Calculated properties

Nb₃Cr (space group No. 225), neutral vacant Nb site (next to 4 Cr and 4 Nb), supercell of 32 atoms by r²SCAN → average displacement of first-nearest-neighbor atoms away from the defect site -0.131 Å, greatest distance moved by any host atom 0.292 Å
SrAuZn₂Ga (space group No. 107), neutral vacant Zn site, supercell of 25 atoms by r²SCAN → average displacement of first-nearest-neighbor atoms away from the defect site -0.050 Å, greatest distance moved by any host atom 0.268 Å
ZrRu₂Si₂ (space group No. 139), neutral vacant Si site, supercell of 25 atoms by r²SCAN → average displacement of first-nearest-neighbor atoms away from the defect site -0.468 Å, greatest distance moved by any host atom 1.134 Å
Zr₈C₃N₂ (space group No. 12), neutral vacant C site (site 1 of 2), supercell of 26 atoms by r²SCAN → average displacement of first-nearest-neighbor atoms away from the defect site 0.063 Å, greatest distance moved by any host atom 0.071 Å
RbKAuP (space group Amm2), neutral K-on-Au antisite, 32-atom cell by r²SCAN → average displacement of first-nearest-neighbor atoms away from the defect site 0.452 Å, greatest distance moved by any host atom 0.722 Å
Cu₂InAlO₄ (space group No. 12), neutral vacant In site, supercell of 32 atoms by r²SCAN → average displacement of first-nearest-neighbor atoms away from the defect site 0.158 Å, greatest distance moved by any host atom 0.318 Å
Ca₃Mg₂Cu₂P₄ (space group No. 164), neutral Ca-on-Mg antisite defect, supercell of 33 atoms by r²SCAN → average displacement of first-nearest-neighbor atoms away from the defect site 0.096 Å, greatest distance moved by any host atom 0.138 Å
Ga₇P₂As₂Sb₃ (space group No. 8), neutral Ga-on-As antisite defect (site 1 of 2), supercell of 42 atoms by r²SCAN → average displacement of first-nearest-neighbor atoms away from the defect site -0.053 Å, greatest distance moved by any host atom 0.105 Å
MgSn₂HgTe₄ (space group No. 10), neutral vacant Hg site, supercell of 32 atoms by r²SCAN → average displacement of first-nearest-neighbor atoms away from the defect site 0.019 Å, greatest distance moved by any host atom 0.115 Å
MnN2Cl2 (space group C2/m), neutral N vacancy, 35-atom cell by r²SCAN+rVV10 (remark: not the ground state) → average displacement of first-nearest-neighbor atoms away from the defect site -0.465 Å, greatest distance moved by any host atom 0.465 Å
RhAuCuZn (space group No. 216), neutral vacant Rh site, supercell of 32 atoms by r²SCAN → average displacement of first-nearest-neighbor atoms away from the defect site -0.056 Å, greatest distance moved by any host atom 0.062 Å
YNiZnSi₂ (space group No. 119), neutral vacant Ni site, supercell of 25 atoms by r²SCAN → average displacement of first-nearest-neighbor atoms away from the defect site 0.045 Å, greatest distance moved by any host atom 0.046 Å
ZrTiGe₂Te₂ (space group No. 99), neutral Zr-on-Ti antisite defect, supercell of 24 atoms by PBEsol → average displacement of first-nearest-neighbor atoms away from the defect site 0.044 Å, greatest distance moved by any host atom 0.054 Å
Pd5AuIn4 (space group P4/mmm), neutral Pd vacancy (next to 4 Au, 4 In and 6 Pd), 40-atom cell by r²SCAN → average displacement of first-nearest-neighbor atoms away from the defect site -0.054 Å, greatest distance moved by any host atom 0.126 Å
Zr₃Ni₄Si₂ (space group No. 157), neutral Ni-on-Zr antisite defect, supercell of 27 atoms by r²SCAN → average displacement of first-nearest-neighbor atoms away from the defect site -0.053 Å, greatest distance moved by any host atom 0.363 Å
Zr4GaSnN2 (space group P-6m2), neutral N vacancy, 32-atom cell by r²SCAN → average displacement of first-nearest-neighbor atoms away from the defect site 0.042 Å, greatest distance moved by any host atom 0.051 Å
Hf₂MnCo₃ (space group No. 166), neutral vacant Co site, supercell of 24 atoms by PBEsol → average displacement of first-nearest-neighbor atoms away from the defect site -0.014 Å, greatest distance moved by any host atom 0.064 Å
Cd2In2O5 (space group R3m), neutral O vacancy (site 4 of 5), 36-atom cell by r²SCAN → average displacement of first-nearest-neighbor atoms away from the defect site -0.109 Å, greatest distance moved by any host atom 0.369 Å
Zr₂AgIn (space group No. 139), neutral Zr-on-In antisite defect, supercell of 32 atoms by r²SCAN → average displacement of first-nearest-neighbor atoms away from the defect site 0.003 Å, greatest distance moved by any host atom 0.016 Å
CaSb (space group No. 194), neutral vacant Sb site, supercell of 32 atoms by r²SCAN → average displacement of first-nearest-neighbor atoms away from the defect site 0.125 Å, greatest distance moved by any host atom 0.197 Å
Ti₃In (space group No. 223), neutral Ti-on-In antisite defect, supercell of 32 atoms by r²SCAN → average displacement of first-nearest-neighbor atoms away from the defect site -0.088 Å, greatest distance moved by any host atom 0.108 Å
Sr₂Pt₃InGe₄ (space group No. 115), neutral vacant Sr site, supercell of 30 atoms by r²SCAN → average displacement of first-nearest-neighbor atoms away from the defect site -0.026 Å, greatest distance moved by any host atom 0.163 Å
IrIn3 (space group Cmcm), neutral Ir vacancy, 24-atom cell by r²SCAN → average displacement of first-nearest-neighbor atoms away from the defect site 0.045 Å, greatest distance moved by any host atom 0.206 Å
Si₅C (space group No. 36), neutral vacant C site, supercell of 60 atoms by r²SCAN → average displacement of first-nearest-neighbor atoms away from the defect site -0.200 Å, greatest distance moved by any host atom 1.762 Å
PbBAsO₅ (space group No. 144), neutral vacant O site (site 3 of 5), supercell of 24 atoms by r²SCAN → average displacement of first-nearest-neighbor atoms away from the defect site -0.195 Å, greatest distance moved by any host atom 0.351 Å
Ba₄Ag₃Cu (space group No. 25), neutral vacant Ba site (next to 7 Ag), supercell of 32 atoms by r²SCAN → average displacement of first-nearest-neighbor atoms away from the defect site 0.054 Å, greatest distance moved by any host atom 0.214 Å
CaPtPdAl₂ (space group No. 129), neutral Pt-on-Al antisite defect (4-fold site), supercell of 30 atoms by r²SCAN → average displacement of first-nearest-neighbor atoms away from the defect site 0.134 Å, greatest distance moved by any host atom 0.136 Å
ordered Ga₀.₄Al₀.₆As (space group No. 8), neutral vacant As site (site 3 of 5), supercell of 30 atoms by r²SCAN → average displacement of first-nearest-neighbor atoms away from the defect site -0.238 Å, greatest distance moved by any host atom 0.374 Å
ZrCu₆Ga₆ (space group No. 12), neutral vacant Ga site (site 3 of 3), supercell of 26 atoms by r²SCAN (remark: doubtful: the result may have an error that comes from the set-up or the analysis) → average displacement of first-nearest-neighbor atoms away from the defect site -0.030 Å
SrBe2PAs (space group I4mm), neutral As vacancy, 25-atom cell by r²SCAN → average displacement of first-nearest-neighbor atoms away from the defect site -0.052 Å, greatest distance moved by any host atom 0.116 Å
Na₂Li₂IrO₄ (space group No. 12), neutral vacant O site (4-fold site), supercell of 27 atoms by r²SCAN → average displacement of first-nearest-neighbor atoms away from the defect site 0.141 Å, greatest distance moved by any host atom 0.210 Å
WMo8Pt3 (space group P2/m), neutral Pt-on-Mo antisite (site 4 of 5), 24-atom cell by r²SCAN → average displacement of first-nearest-neighbor atoms away from the defect site -0.003 Å, greatest distance moved by any host atom 0.061 Å